First-principles data

When Ti₂CrN (space group #166) is calculated with DFT (PBEsol), the E_f is -0.8 eV/atom.
We ran PET-OMat-S (machine-learned potential) on KCaSb (space group #129) and found that its G_Hill is 9.82 GPa, its modulus of elasticity (Hill average) is 25.11 GPa, its elastic modulus C11 is 38.11 GPa, its elastic modulus C12 is 4.83 GPa, its elastic modulus C13 is 13.25 GPa and its elastic modulus C33 is 30.71 GPa.